Computed values

Q: What does DFT-HSE06 give for a TiNb2Mo3(1 1 0) slab [Amm2] (d_slab = 7.8 Å)?
A: The N(E) within ~0.2 eV of E_F is 0.873 states/eV per atom.

Q: What does HSE12s give for a ruthenium monoboride(10-10) slab [P63/mmc] (d_slab = 4.9 Å) (remark: doubtful: it includes the strain energy of another functional's geometry)?
A: The surface energy is 2.56 J m⁻².

Task: estimate the DFT-HSE06 result for a Mg2ZnN2(1 0 0) slab [I4/mmm] (d_slab = 4.7 Å).
Answer: work function 3.83 eV

Task: estimate the DFT (LDA) result for a KBiSeTe(11-20) slab [R3m] (d_slab = 8.7 Å) (remark: doubtful: it includes the strain energy of another functional's geometry).
Answer: surface energy 0.40 J m⁻²